Relaxed structures from a DFT study of these cases:
- a 2-atom Pd cluster on hydroxylated monoclinic HfO2(-111), with 2.3 terminal OH and 2.3 bridging OH per nm²
- a single Pd adatom on hydroxylated monoclinic HfO2(-111), with 2.3 terminal OH and 2.3 bridging OH per nm²
- a 3-atom Pd cluster on hydroxylated monoclinic HfO2(-111), with 2.3 terminal OH and 2.3 bridging OH per nm²
- a 4-atom Pd cluster on hydroxylated monoclinic HfO2(-111), with 2.3 terminal OH and 2.3 bridging OH per nm²
- a 5-atom Pd cluster on hydroxylated monoclinic HfO2(-111), with 2.3 terminal OH and 2.3 bridging OH per nm²
- a 6-atom Pd cluster on hydroxylated monoclinic HfO2(-111), with 2.3 terminal OH and 2.3 bridging OH per nm²

They can include metastable forms and reference structures, such as a clean host or a free molecule. Learned potentials proposed many of the starting structures, and made any amorphous part.

A slab (H12Hf36O78Pd5), relaxed in r2SCAN+rVV10 with the first 45 atoms held:
131
Lattice="11.8704 0 0 -4.9449 11.0328 0 0 0 29.8" pbc="T T F"
H 5.752 0.768 2.002
H 0.146 4.445 2.002
H 6.412 8.123 2.002
O 6.536 0.736 2.554
O 0.931 4.414 2.554
O 7.197 8.091 2.554
H 7.313 2.318 2.788
H 1.708 5.995 2.788
H -3.897 9.673 2.788
O 7.826 3.063 3.194
O 2.221 6.74 3.194
O -3.384 10.418 3.194
O 10.59 0.437 3.717
O 4.985 4.115 3.717
O -0.62 7.792 3.717
O 4.18 0.523 3.891
O -1.425 4.201 3.891
O 4.84 7.878 3.891
O 1.743 1.993 4.308
Hf 9.5 2.306 4.263
O 8.008 5.67 4.308
Hf 3.895 5.984 4.263
O 2.403 9.348 4.308
Hf -1.71 9.662 4.263
Hf 6.26 0.164 4.484
O 8.253 0.694 4.527
Hf 3.756 2.563 4.467
Hf 0.655 3.842 4.484
O 2.648 4.372 4.527
Hf -1.849 6.241 4.467
Hf 6.92 7.519 4.484
O -2.957 8.05 4.527
Hf 4.416 9.918 4.467
Hf 0.508 0.409 4.787
Hf 6.773 4.087 4.787
Hf 1.168 7.764 4.787
O 5.818 2.115 5.187
O 0.212 5.793 5.187
O 6.478 9.47 5.187
O -0.556 2.245 5.378
O 5.71 5.923 5.378
O 0.105 9.6 5.378
O 8.502 3.201 5.728
O 2.897 6.879 5.728
O -2.708 10.556 5.728
O 3.696 2.766 6.431
O -1.9 6.449 6.433
O 4.354 10.119 6.436
O 6.62 0.147 6.792
O 1.009 3.831 6.789
O 7.27 7.505 6.803
O 0.209 0.301 6.937
O 6.468 3.977 6.947
O 0.867 7.654 6.944
Hf 5.5 1.975 7.29
Hf -0.11 5.654 7.294
Hf 6.138 9.34 7.307
Hf -0.272 2.278 7.548
Hf 0.393 9.636 7.537
O 4.223 0.412 7.602
O -1.38 4.092 7.605
Hf 5.989 5.96 7.592
O 4.882 7.764 7.618
O 9.629 1.683 7.673
Hf 8.509 3.492 7.745
O 4.012 5.358 7.682
O -1.586 9.032 7.678
Hf -2.695 10.855 7.741
Hf 2.913 7.174 7.757
Hf 8.382 0.116 8.008
Hf 2.754 3.796 7.983
Hf -2.852 7.466 7.974
O 8.042 5.472 8.341
O 1.762 1.796 8.351
O 2.423 9.155 8.365
O 7.238 1.949 8.508
O 1.627 5.632 8.528
O -3.969 9.312 8.517
O 4.537 2.994 8.829
O 5.221 10.357 8.846
O -1.068 6.651 8.853
O -0.291 2.561 9.585
O 5.983 6.19 9.628
O 0.363 9.89 9.572
O 8.814 3.515 9.905
O 3.213 7.206 9.925
O -2.391 10.881 9.904
O 8.077 0.011 10.114
O 2.408 3.65 10.085
O -3.189 7.339 10.081
Hf 1.472 1.696 10.493
Hf 7.717 5.337 10.478
Hf 2.091 9.028 10.488
O 5.589 1.364 10.702
Hf -3.618 9.293 10.738
Hf 7.572 1.933 10.815
Hf 4.491 3.183 10.787
O 0.021 5.106 10.846
Hf 2.022 5.624 10.797
Hf -1.135 6.892 10.806
O 6.259 8.722 10.786
O 0.261 0.101 10.915
Hf 5.187 10.537 10.884
Hf -1.264 3.52 11.041
O 6.506 3.745 10.994
O 0.859 7.472 10.957
Hf -0.61 10.826 11.038
Hf 4.953 7.128 11.2
O 4.083 5.152 11.339
O -1.585 8.922 11.411
O 3.882 9.034 11.52
O 3.256 1.651 11.579
O 9.624 1.721 11.557
O -2.35 5.347 11.558
O 0.406 2.687 12.105
O 6.774 6.297 12.124
O 1.063 10.07 12.103
H 0.909 3.405 12.548
H 1.553 10.876 12.464
H 7.292 6.984 12.575
O 7.19 1.304 12.724
O 1.797 4.992 12.822
O -3.819 8.908 12.818
H 2.629 4.688 13.206
Pd 2.367 7.083 13.165
Pd 10.147 0.524 13.287
H 7.963 1.172 13.302
H -2.995 8.898 13.316
Pd 3.59 9.373 13.65
Pd 6.205 9.224 13.758
Pd 4.834 7.09 13.865

A slab (H12Hf36O78Pd5, net moment 2 μB), relaxed in r2SCAN+rVV10 with the first 45 atoms held:
131
Lattice="11.8704 0 0 -4.9449 11.0328 0 0 0 29.8" pbc="T T F"
H 5.752 0.768 2.002
H 0.146 4.445 2.002
H 6.412 8.123 2.002
O 6.536 0.736 2.554
O 0.931 4.414 2.554
O 7.197 8.091 2.554
H 7.313 2.318 2.788
H 1.708 5.995 2.788
H -3.897 9.673 2.788
O 7.826 3.063 3.194
O 2.221 6.74 3.194
O -3.384 10.418 3.194
O 10.59 0.437 3.717
O 4.985 4.115 3.717
O -0.62 7.792 3.717
O 4.18 0.523 3.891
O -1.425 4.201 3.891
O 4.84 7.878 3.891
O 1.743 1.993 4.308
Hf 9.5 2.306 4.263
O 8.008 5.67 4.308
Hf 3.895 5.984 4.263
O 2.403 9.348 4.308
Hf -1.71 9.662 4.263
Hf 6.26 0.164 4.484
O 8.253 0.694 4.527
Hf 3.756 2.563 4.467
Hf 0.655 3.842 4.484
O 2.648 4.372 4.527
Hf -1.849 6.241 4.467
Hf 6.92 7.519 4.484
O -2.957 8.05 4.527
Hf 4.416 9.918 4.467
Hf 0.508 0.409 4.787
Hf 6.773 4.087 4.787
Hf 1.168 7.764 4.787
O 5.818 2.115 5.187
O 0.212 5.793 5.187
O 6.478 9.47 5.187
O -0.556 2.245 5.378
O 5.71 5.923 5.378
O 0.105 9.6 5.378
O 8.502 3.201 5.728
O 2.897 6.879 5.728
O -2.708 10.556 5.728
O 3.696 2.775 6.438
O -1.897 6.458 6.435
O 4.366 10.144 6.431
O 6.61 0.156 6.806
O 1.023 3.832 6.805
O 7.279 7.505 6.778
O 0.203 0.3 6.942
O 6.469 3.982 6.942
O 0.868 7.654 6.948
Hf 5.471 1.989 7.323
Hf -0.105 5.656 7.293
Hf 6.154 9.332 7.289
Hf -0.267 2.285 7.545
Hf 5.995 5.963 7.537
O 4.218 0.402 7.614
O -1.381 4.093 7.577
O 4.872 7.773 7.562
Hf 0.39 9.642 7.579
O 9.634 1.683 7.695
Hf 8.515 3.502 7.731
O 4.023 5.365 7.714
Hf 2.904 7.183 7.741
O -1.581 9.023 7.684
Hf -2.696 10.831 7.756
Hf 8.36 0.118 7.985
Hf 2.781 3.786 8.023
Hf -2.852 7.476 7.988
O 8.048 5.483 8.331
O 2.436 9.162 8.34
O 1.762 1.778 8.363
O 7.251 1.963 8.509
O 1.627 5.643 8.542
O -3.985 9.295 8.506
O 4.515 2.949 8.873
O -1.059 6.643 8.863
O 5.197 10.32 8.853
O 6.047 6.359 9.541
O -0.271 2.605 9.582
O 0.388 9.885 9.617
O 8.852 3.548 9.881
O 3.205 7.239 9.9
O -2.401 10.811 9.911
O 2.39 3.684 10.118
O -3.18 7.358 10.103
O 3.089 11.028 10.096
Hf 1.469 1.658 10.462
Hf 7.756 5.387 10.453
Hf 2.133 9.047 10.491
Hf 7.607 1.989 10.741
O 6.492 3.834 10.684
Hf 2.017 5.626 10.78
Hf -1.097 6.874 10.82
O 6.298 8.752 10.828
Hf -3.589 9.306 10.833
Hf 5.153 10.558 10.809
O 5.69 1.372 10.855
Hf 4.502 3.253 10.925
O 0.02 5.054 10.898
O 0.226 0.114 10.951
Hf -1.302 3.471 11.044
Hf 5.005 7.184 11.011
O 0.935 7.428 11.043
Hf -0.607 10.876 11.136
O 3.28 1.646 11.322
O 4.068 5.311 11.34
O 9.664 1.535 11.386
O -1.515 8.823 11.434
O -2.35 5.342 11.562
O 3.93 9.014 11.573
O 6.619 6.282 12.124
O 1.15 10.025 12.106
O 0.369 2.702 12.183
H 0.897 3.498 12.414
O 7.676 2.663 12.732
H 6.358 5.558 12.716
O 1.933 5.096 12.839
O -3.826 9.162 12.882
H 1.062 9.6 12.962
H 8.283 2.203 13.319
H 7.975 8.302 13.308
Pd -2.069 10.355 13.316
Pd 5.645 2.827 13.395
H 1.222 5.388 13.415
Pd 3.152 3.431 13.621
Pd 1.552 1.461 13.706
Pd 4.03 1.221 14.579

A slab (H12Hf36O78Pd5, net moment 2 μB), relaxed in r2SCAN+rVV10 with the first 45 atoms held:
131
Lattice="11.8704 0 0 -4.9449 11.0328 0 0 0 29.8" pbc="T T F"
H 5.752 0.768 2.002
H 0.146 4.445 2.002
H 6.412 8.123 2.002
O 6.536 0.736 2.554
O 0.931 4.414 2.554
O 7.197 8.091 2.554
H 7.313 2.318 2.788
H 1.708 5.995 2.788
H -3.897 9.673 2.788
O 7.826 3.063 3.194
O 2.221 6.74 3.194
O -3.384 10.418 3.194
O 10.59 0.437 3.717
O 4.985 4.115 3.717
O -0.62 7.792 3.717
O 4.18 0.523 3.891
O -1.425 4.201 3.891
O 4.84 7.878 3.891
O 1.743 1.993 4.308
Hf 9.5 2.306 4.263
O 8.008 5.67 4.308
Hf 3.895 5.984 4.263
O 2.403 9.348 4.308
Hf -1.71 9.662 4.263
Hf 6.26 0.164 4.484
O 8.253 0.694 4.527
Hf 3.756 2.563 4.467
Hf 0.655 3.842 4.484
O 2.648 4.372 4.527
Hf -1.849 6.241 4.467
Hf 6.92 7.519 4.484
O -2.957 8.05 4.527
Hf 4.416 9.918 4.467
Hf 0.508 0.409 4.787
Hf 6.773 4.087 4.787
Hf 1.168 7.764 4.787
O 5.818 2.115 5.187
O 0.212 5.793 5.187
O 6.478 9.47 5.187
O -0.556 2.245 5.378
O 5.71 5.923 5.378
O 0.105 9.6 5.378
O 8.502 3.201 5.728
O 2.897 6.879 5.728
O -2.708 10.556 5.728
O 3.701 2.775 6.432
O -1.903 6.461 6.433
O 4.368 10.133 6.434
O 6.614 0.159 6.782
O 1.011 3.839 6.793
O 7.28 7.501 6.796
O 0.206 0.296 6.944
O 6.47 3.979 6.943
O 0.859 7.651 6.949
Hf 5.492 1.982 7.287
Hf -0.12 5.663 7.308
Hf 6.158 9.328 7.297
Hf -0.269 2.285 7.541
Hf 0.394 9.638 7.543
O 4.214 0.417 7.598
O -1.386 4.083 7.574
Hf 5.991 5.963 7.569
O 4.886 7.77 7.594
O 9.631 1.684 7.693
O 4.016 5.364 7.679
O -1.576 9.03 7.721
Hf -2.702 10.846 7.749
Hf 8.515 3.502 7.753
Hf 2.909 7.178 7.751
Hf 8.365 0.12 7.978
Hf 2.75 3.807 7.989
Hf -2.842 7.453 8.007
O 1.764 1.802 8.342
O 2.44 9.164 8.327
O 8.022 5.476 8.365
O 7.239 1.956 8.512
O 1.633 5.64 8.542
O -3.976 9.295 8.524
O 4.544 3.002 8.832
O -1.121 6.57 8.863
O 5.21 10.35 8.853
O -0.271 2.589 9.578
O 5.976 6.217 9.61
O 0.429 9.989 9.554
O 8.826 3.542 9.921
O 3.257 7.252 9.888
O -2.425 10.909 9.91
O 2.414 3.683 10.081
O -3.172 7.329 10.139
O 3.102 11.019 10.083
Hf 1.47 1.706 10.486
Hf 7.694 5.363 10.512
Hf 2.138 9.058 10.475
O 5.615 1.415 10.74
O 0.829 7.501 10.666
Hf 7.605 1.938 10.794
Hf 4.498 3.222 10.784
Hf 2.006 5.672 10.815
O 6.232 8.76 10.799
Hf -3.642 9.293 10.815
Hf 5.166 10.586 10.815
O 0.021 5.091 10.905
Hf -1.138 6.885 10.87
O 0.234 0.108 10.973
O 6.518 3.765 11.015
Hf -0.617 10.897 10.98
Hf -1.249 3.46 11.078
Hf 4.968 7.15 11.138
O 4.1 5.205 11.337
O 9.669 1.581 11.421
O -1.52 9.002 11.357
O 3.263 1.69 11.554
O 9.468 5.253 11.668
O 3.906 9.087 11.66
O 0.41 2.637 12.112
O 6.695 6.387 12.127
O 1.027 10.105 12.116
H 0.987 3.312 12.543
H 7.214 7.134 12.524
H 1.566 10.846 12.529
O 7.306 1.276 12.711
O 1.993 4.684 12.742
O -3.843 8.698 12.737
Pd 2.797 7.711 12.909
H 2.927 4.659 12.99
Pd -0.047 8.239 13.079
H 8.09 1.226 13.264
H -3.043 8.562 13.263
Pd -1.629 6.212 13.5
Pd 1.076 6.081 13.985
Pd -0.494 7.431 15.429

A slab (H12Hf36O78Pd5, net moment 2 μB), relaxed in r2SCAN+rVV10 with the first 45 atoms held:
131
Lattice="11.8704 0 0 -4.9449 11.0328 0 0 0 29.8" pbc="T T F"
H 5.752 0.768 2.002
H 0.146 4.445 2.002
H 6.412 8.123 2.002
O 6.536 0.736 2.554
O 0.931 4.414 2.554
O 7.197 8.091 2.554
H 7.313 2.318 2.788
H 1.708 5.995 2.788
H -3.897 9.673 2.788
O 7.826 3.063 3.194
O 2.221 6.74 3.194
O -3.384 10.418 3.194
O 10.59 0.437 3.717
O 4.985 4.115 3.717
O -0.62 7.792 3.717
O 4.18 0.523 3.891
O -1.425 4.201 3.891
O 4.84 7.878 3.891
O 1.743 1.993 4.308
Hf 9.5 2.306 4.263
O 8.008 5.67 4.308
Hf 3.895 5.984 4.263
O 2.403 9.348 4.308
Hf -1.71 9.662 4.263
Hf 6.26 0.164 4.484
O 8.253 0.694 4.527
Hf 3.756 2.563 4.467
Hf 0.655 3.842 4.484
O 2.648 4.372 4.527
Hf -1.849 6.241 4.467
Hf 6.92 7.519 4.484
O -2.957 8.05 4.527
Hf 4.416 9.918 4.467
Hf 0.508 0.409 4.787
Hf 6.773 4.087 4.787
Hf 1.168 7.764 4.787
O 5.818 2.115 5.187
O 0.212 5.793 5.187
O 6.478 9.47 5.187
O -0.556 2.245 5.378
O 5.71 5.923 5.378
O 0.105 9.6 5.378
O 8.502 3.201 5.728
O 2.897 6.879 5.728
O -2.708 10.556 5.728
O 3.72 2.78 6.439
O -1.894 6.471 6.423
O 4.358 10.15 6.446
O 6.638 0.169 6.823
O 1.02 3.823 6.788
O 7.266 7.533 6.779
O 0.864 7.657 6.938
O 0.202 0.306 6.954
O 6.467 3.963 6.953
Hf 5.505 1.974 7.3
Hf -0.109 5.653 7.287
Hf 6.127 9.35 7.316
O -1.391 4.098 7.536
Hf 5.995 5.969 7.529
Hf 0.396 9.649 7.54
O 4.222 0.415 7.557
Hf -0.281 2.293 7.585
O 4.867 7.759 7.566
O 9.621 1.683 7.716
Hf 8.52 3.513 7.736
O 4.031 5.334 7.707
O -1.574 9.049 7.697
Hf -2.698 10.862 7.747
Hf 2.905 7.158 7.755
Hf 2.755 3.782 7.986
Hf -2.85 7.493 7.951
Hf 8.392 0.1 8.062
O 1.775 1.8 8.347
O 8.028 5.514 8.288
O 2.407 9.133 8.358
O 1.62 5.616 8.508
O -3.977 9.324 8.517
O 7.248 1.955 8.596
O -1.067 6.663 8.832
O 4.531 2.889 8.89
O 5.161 10.264 8.907
O -0.229 2.674 9.589
O 6.008 6.293 9.552
O 0.399 10.014 9.581
O 8.859 3.655 9.831
O 3.21 7.163 9.897
O -2.369 10.9 9.903
O -3.171 7.382 10.046
O 2.443 3.675 10.09
O 3.037 10.974 10.18
Hf 7.76 5.413 10.432
Hf 1.468 1.713 10.467
Hf 2.123 9.02 10.475
Hf 7.67 2.026 10.748
Hf 4.513 3.229 10.836
O 6.491 3.833 10.787
O -0.033 5.086 10.813
Hf 1.966 5.591 10.805
Hf -1.106 6.919 10.786
Hf -3.617 9.309 10.753
O 0.265 0.111 10.89
O 6.282 8.733 10.86
O 9.73 1.554 10.97
O 0.894 7.451 10.955
Hf 5.167 10.576 10.96
Hf -1.361 3.523 11.131
Hf 5.014 7.11 11.063
Hf -0.585 10.853 11.076
O 5.72 1.454 11.162
O 4.071 5.231 11.435
O -1.544 8.973 11.413
O 3.263 1.663 11.546
O -2.357 5.462 11.56
O 3.84 8.837 11.595
O 0.392 2.677 12.142
O 6.705 6.307 12.104
O 1.05 9.955 12.139
O 8.55 3.147 12.443
H 7.229 7.022 12.528
H 0.906 3.431 12.555
H 1.623 10.558 12.642
O 1.708 4.946 12.728
O -3.761 8.628 12.762
H 8.125 3.909 12.856
H -2.882 8.579 13.155
H 2.501 4.915 13.27
Pd 4.241 9.852 13.398
Pd 11.128 1.271 13.521
Pd 8.574 1.376 13.638
Pd 6.745 9.744 13.98
Pd 10.021 0.023 15.441

A slab (H12Hf36O78Pd5), relaxed in PBEsol with the first 45 atoms held:
131
Lattice="11.8704 0 0 -4.9449 11.0328 0 0 0 29.8" pbc="T T F"
H 5.752 0.768 2.002
H 0.146 4.445 2.002
H 6.412 8.123 2.002
O 6.536 0.736 2.554
O 0.931 4.414 2.554
O 7.197 8.091 2.554
H 7.313 2.318 2.788
H 1.708 5.995 2.788
H -3.897 9.673 2.788
O 7.826 3.063 3.194
O 2.221 6.74 3.194
O -3.384 10.418 3.194
O 10.59 0.437 3.717
O 4.985 4.115 3.717
O -0.62 7.792 3.717
O 4.18 0.523 3.891
O -1.425 4.201 3.891
O 4.84 7.878 3.891
O 1.743 1.993 4.308
Hf 9.5 2.306 4.263
O 8.008 5.67 4.308
Hf 3.895 5.984 4.263
O 2.403 9.348 4.308
Hf -1.71 9.662 4.263
Hf 6.26 0.164 4.484
O 8.253 0.694 4.527
Hf 3.756 2.563 4.467
Hf 0.655 3.842 4.484
O 2.648 4.372 4.527
Hf -1.849 6.241 4.467
Hf 6.92 7.519 4.484
O -2.957 8.05 4.527
Hf 4.416 9.918 4.467
Hf 0.508 0.409 4.787
Hf 6.773 4.087 4.787
Hf 1.168 7.764 4.787
O 5.818 2.115 5.187
O 0.212 5.793 5.187
O 6.478 9.47 5.187
O -0.556 2.245 5.378
O 5.71 5.923 5.378
O 0.105 9.6 5.378
O 8.502 3.201 5.728
O 2.897 6.879 5.728
O -2.708 10.556 5.728
O 3.694 2.762 6.432
O -1.9 6.441 6.429
O 4.349 10.117 6.437
O 6.629 0.155 6.803
O 1 3.818 6.792
O 7.266 7.501 6.794
O 0.211 0.3 6.933
O 6.463 3.966 6.944
O 0.878 7.659 6.949
Hf 5.499 1.967 7.286
Hf -0.113 5.64 7.284
Hf 6.139 9.325 7.284
Hf 0.404 9.642 7.535
O 4.218 0.411 7.582
Hf -0.285 2.269 7.567
O -1.383 4.083 7.619
Hf 5.982 5.954 7.581
O 4.877 7.755 7.616
O 9.613 1.677 7.657
Hf 8.498 3.484 7.742
O 4.001 5.353 7.677
O -1.579 9.031 7.681
Hf -2.697 10.853 7.743
Hf 2.902 7.18 7.774
Hf 8.389 0.112 8.043
Hf 2.749 3.793 7.979
Hf -2.85 7.467 7.96
O 8.03 5.471 8.328
O 1.734 1.794 8.368
O 2.42 9.173 8.409
O 7.227 1.947 8.545
O 1.61 5.615 8.52
O -3.964 9.305 8.502
O 4.525 2.972 8.829
O -1.071 6.64 8.839
O 5.237 10.337 8.821
O -0.378 2.466 9.631
O 5.957 6.134 9.616
O 0.349 9.923 9.56
O 8.813 3.519 9.877
O 3.194 7.142 9.91
O -2.396 10.872 9.904
O 2.391 3.637 10.081
O -3.195 7.329 10.053
O 8.209 0.104 10.176
Hf 1.451 1.673 10.496
Hf 7.706 5.336 10.464
Hf 2.012 9.039 10.564
O 6.281 8.627 10.713
Hf -3.587 9.277 10.71
O 5.601 1.387 10.762
Hf 7.578 1.993 10.833
Hf 4.469 3.158 10.784
Hf 2.009 5.608 10.777
Hf -1.156 6.889 10.79
Hf 5.244 10.369 10.85
O 0.263 0.053 10.943
O 0.009 5.121 10.886
O 6.494 3.755 11.021
O 0.841 7.449 10.953
Hf -1.296 3.558 11.072
Hf -0.578 10.811 11.073
Hf 4.926 7.054 11.185
O 4.063 5.116 11.37
O -1.618 8.901 11.416
O -2.37 5.38 11.536
O 3.882 8.948 11.452
O 3.243 1.643 11.575
O 9.333 2.236 12.007
O 0.414 2.7 12.088
O 6.764 6.294 12.115
O 1.028 10.045 12.053
H 7.264 7.041 12.524
H 6.61 0.244 12.598
H 0.914 3.414 12.561
O 7.079 1.161 12.803
O -3.891 8.881 12.799
O 1.82 5.084 12.851
Pd 10.039 0.646 13.106
Pd 2.369 7.158 13.086
H 2.69 4.776 13.17
H 7.94 0.93 13.273
H -3.086 8.893 13.346
Pd 3.565 9.448 13.528
Pd 6.136 9.38 13.586
Pd 4.821 7.204 13.843

A slab (H12Hf36O78Pd5), relaxed in rev-vdW-DF2 with the first 45 atoms held:
131
Lattice="11.8704 0 0 -4.9449 11.0328 0 0 0 29.8" pbc="T T F"
H 5.752 0.768 2.002
H 0.146 4.445 2.002
H 6.412 8.123 2.002
O 6.536 0.736 2.554
O 0.931 4.414 2.554
O 7.197 8.091 2.554
H 7.313 2.318 2.788
H 1.708 5.995 2.788
H -3.897 9.673 2.788
O 7.826 3.063 3.194
O 2.221 6.74 3.194
O -3.384 10.418 3.194
O 10.59 0.437 3.717
O 4.985 4.115 3.717
O -0.62 7.792 3.717
O 4.18 0.523 3.891
O -1.425 4.201 3.891
O 4.84 7.878 3.891
O 1.743 1.993 4.308
Hf 9.5 2.306 4.263
O 8.008 5.67 4.308
Hf 3.895 5.984 4.263
O 2.403 9.348 4.308
Hf -1.71 9.662 4.263
Hf 6.26 0.164 4.484
O 8.253 0.694 4.527
Hf 3.756 2.563 4.467
Hf 0.655 3.842 4.484
O 2.648 4.372 4.527
Hf -1.849 6.241 4.467
Hf 6.92 7.519 4.484
O -2.957 8.05 4.527
Hf 4.416 9.918 4.467
Hf 0.508 0.409 4.787
Hf 6.773 4.087 4.787
Hf 1.168 7.764 4.787
O 5.818 2.115 5.187
O 0.212 5.793 5.187
O 6.478 9.47 5.187
O -0.556 2.245 5.378
O 5.71 5.923 5.378
O 0.105 9.6 5.378
O 8.502 3.201 5.728
O 2.897 6.879 5.728
O -2.708 10.556 5.728
O 3.693 2.771 6.447
O -1.905 6.45 6.449
O 4.353 10.121 6.448
O 6.626 0.149 6.807
O 1.013 3.827 6.803
O 7.278 7.504 6.823
O 0.214 0.301 6.955
O 6.47 3.979 6.962
O 0.868 7.652 6.962
Hf 5.5 1.978 7.306
Hf -0.111 5.652 7.308
Hf 6.142 9.339 7.319
O 4.22 0.413 7.616
Hf -0.267 2.28 7.579
O -1.381 4.089 7.631
Hf 5.993 5.961 7.62
O 4.879 7.764 7.636
Hf 0.4 9.639 7.564
O 9.632 1.679 7.691
O 4.014 5.353 7.698
O -1.583 9.027 7.701
Hf 8.504 3.485 7.766
Hf 2.906 7.168 7.775
Hf -2.697 10.849 7.76
Hf 8.381 0.115 8.039
Hf 2.753 3.792 8.018
Hf -2.849 7.462 8.015
O 1.762 1.795 8.394
O 8.044 5.465 8.386
O 2.432 9.155 8.396
O 7.234 1.951 8.541
O 1.617 5.619 8.558
O -3.97 9.308 8.56
O 4.54 2.989 8.872
O -1.06 6.639 8.895
O 5.229 10.348 8.876
O -0.298 2.55 9.64
O 0.366 9.904 9.607
O 5.985 6.202 9.668
O 3.21 7.169 9.947
O -2.377 10.882 9.944
O 8.825 3.5 9.957
O 2.41 3.655 10.146
O -3.181 7.335 10.138
O 8.083 0.029 10.156
Hf 1.482 1.685 10.546
Hf 7.722 5.333 10.53
Hf 2.116 9.03 10.539
O 5.6 1.366 10.76
Hf 4.495 3.182 10.843
Hf -3.599 9.299 10.804
Hf 7.582 1.93 10.9
O 0.032 5.09 10.927
Hf 2.033 5.633 10.853
Hf -1.123 6.879 10.861
O 6.294 8.722 10.877
Hf 5.181 10.517 10.918
O 0.267 0.103 10.992
O 0.872 7.468 11.01
Hf -1.266 3.501 11.118
O 6.509 3.753 11.061
Hf -0.592 10.819 11.101
Hf 4.951 7.151 11.242
O 4.079 5.154 11.43
O -1.568 8.912 11.481
O 3.911 9.013 11.496
O -2.35 5.336 11.629
O 3.263 1.648 11.65
O 9.626 1.705 11.681
O 0.426 2.678 12.194
O 6.776 6.302 12.21
O 1.079 10.048 12.163
H 7.318 7.016 12.616
H 1.583 10.835 12.566
H 0.922 3.367 12.684
O 7.16 1.323 12.819
O -3.768 8.934 12.908
O 1.848 5.319 12.96
Pd 2.572 7.352 13.243
H 2.667 4.934 13.324
Pd 10.054 0.33 13.391
H -2.908 8.899 13.362
H 7.902 1.23 13.452
Pd 5.056 7.089 13.945
Pd 6.393 9.249 14.081
Pd 3.914 9.289 14.556

A slab (H12Hf36O78Pd5, net moment 2 μB), relaxed in PBEsol with the first 45 atoms held:
131
Lattice="11.8704 0 0 -4.9449 11.0328 0 0 0 29.8" pbc="T T F"
H 5.752 0.768 2.002
H 0.146 4.445 2.002
H 6.412 8.123 2.002
O 6.536 0.736 2.554
O 0.931 4.414 2.554
O 7.197 8.091 2.554
H 7.313 2.318 2.788
H 1.708 5.995 2.788
H -3.897 9.673 2.788
O 7.826 3.063 3.194
O 2.221 6.74 3.194
O -3.384 10.418 3.194
O 10.59 0.437 3.717
O 4.985 4.115 3.717
O -0.62 7.792 3.717
O 4.18 0.523 3.891
O -1.425 4.201 3.891
O 4.84 7.878 3.891
O 1.743 1.993 4.308
Hf 9.5 2.306 4.263
O 8.008 5.67 4.308
Hf 3.895 5.984 4.263
O 2.403 9.348 4.308
Hf -1.71 9.662 4.263
Hf 6.26 0.164 4.484
O 8.253 0.694 4.527
Hf 3.756 2.563 4.467
Hf 0.655 3.842 4.484
O 2.648 4.372 4.527
Hf -1.849 6.241 4.467
Hf 6.92 7.519 4.484
O -2.957 8.05 4.527
Hf 4.416 9.918 4.467
Hf 0.508 0.409 4.787
Hf 6.773 4.087 4.787
Hf 1.168 7.764 4.787
O 5.818 2.115 5.187
O 0.212 5.793 5.187
O 6.478 9.47 5.187
O -0.556 2.245 5.378
O 5.71 5.923 5.378
O 0.105 9.6 5.378
O 8.502 3.201 5.728
O 2.897 6.879 5.728
O -2.708 10.556 5.728
O 3.703 2.781 6.431
O -1.902 6.465 6.429
O 4.37 10.137 6.433
O 6.616 0.164 6.783
O 1.011 3.84 6.795
O 7.28 7.503 6.796
O 0.211 0.298 6.94
O 6.475 3.979 6.94
O 0.863 7.655 6.945
Hf 5.49 1.98 7.279
Hf -0.12 5.658 7.3
Hf 6.156 9.324 7.29
Hf -0.266 2.288 7.54
Hf 0.399 9.643 7.542
O 4.211 0.418 7.586
O -1.389 4.081 7.562
Hf 5.994 5.965 7.569
O 4.884 7.77 7.588
O 9.633 1.687 7.703
O 4.018 5.367 7.681
O -1.573 9.033 7.731
Hf -2.705 10.847 7.749
Hf 8.511 3.505 7.755
Hf 2.902 7.179 7.754
Hf 8.368 0.126 7.98
Hf 2.751 3.817 7.993
Hf -2.84 7.457 8.003
O 1.76 1.804 8.345
O 2.435 9.167 8.329
O 8.015 5.476 8.368
O 7.24 1.957 8.519
O 1.633 5.642 8.537
O -3.976 9.296 8.523
O 4.545 2.998 8.829
O -1.124 6.562 8.847
O 5.214 10.348 8.849
O 0.432 10.021 9.55
O -0.275 2.596 9.577
O 5.97 6.214 9.61
O 8.828 3.549 9.928
O 3.259 7.25 9.885
O -2.427 10.912 9.912
O 2.423 3.696 10.08
O -3.167 7.334 10.125
O 3.111 11.022 10.079
Hf 1.469 1.71 10.483
Hf 7.689 5.368 10.52
Hf 2.137 9.067 10.477
O 0.816 7.515 10.62
O 5.62 1.43 10.754
Hf 7.613 1.946 10.783
Hf 4.497 3.226 10.778
Hf 2.003 5.69 10.821
O 6.235 8.77 10.804
Hf -3.639 9.298 10.803
Hf 5.167 10.584 10.809
O 0.023 5.099 10.89
Hf -1.146 6.888 10.852
O 0.235 0.111 10.98
O 6.522 3.769 11.025
Hf -0.611 10.907 10.985
Hf -1.24 3.466 11.084
Hf 4.972 7.148 11.142
O 9.668 1.586 11.426
O 4.098 5.206 11.367
O -1.522 9.011 11.353
O 3.265 1.699 11.541
O 9.474 5.263 11.682
O 3.912 9.085 11.661
O 0.425 2.653 12.101
O 6.707 6.412 12.111
O 1.037 10.133 12.109
H 1.027 3.352 12.514
H 7.247 7.204 12.48
H 1.605 10.92 12.51
O 7.308 1.197 12.689
O 1.988 4.649 12.737
O -3.828 8.601 12.704
H 2.947 4.638 12.941
Pd 2.788 7.712 12.867
Pd 0.026 8.257 12.968
H 8.12 1.111 13.214
H -2.996 8.417 13.193
Pd -1.567 6.248 13.455
Pd 1.099 6.072 13.919
Pd -0.406 7.501 15.337
